Simulation summary

compound  symmetry  system  theory  remark  computed band gap of the perfect crystal [eV]
SeZn  F-43m  3-layer microtwin on (111), both interfaces combined, period 59 Å  TASK on r2SCAN geometries  not checked against measurements  2.937
InSb  F-43m  (111) coherent twin boundary, rotational twin, periodic images 34 Å apart  TASK on r2SCAN geometries  not checked against measurements  0.391
Si  P63/mmc  (0001) intrinsic stacking fault with ...ABABCBCB... stacking, image separation of 48 Å  TASK on r2SCAN geometries  not checked against measurements  0.874
BN  F-43m  intrinsic SF on (111), 2% in-plane biaxial compression, periodic images 48 Å apart  TASK on r2SCAN geometries  not checked against measurements  5.398
CdS  P63mc  inversion domain boundary of the type IDB* on (10-10), under 3% tensile strain along the plane's normal, counting the work against that constant stress, repeated every 30 Å  HSE06 on r2SCAN geometries  not checked against measurements  2.083
AlP  F-43m  intrinsic SF on (111), image separation of 44 Å  HSE06 on r2SCAN geometries  -  2.281
GaSb  F-43m  coherent twin boundary on (111), a rotation twin, under 2% tensile biaxial strain in the plane, repeated every 35 Å  HSE06 on r2SCAN geometries  not checked against measurements  0.399
SiC  P63mc  extrinsic stacking fault on (0001), repeated every 53 Å  r²SCAN  not checked against measurements  2.659